Simulation summary

r2SCAN+SOC run on TiTaW₂ (#47) finished: formation energy from the elements = 0.00 eV atom⁻¹
WC run on KSrNb₂O₆ (#123) finished: formation energy from the elements = -3.01 eV atom⁻¹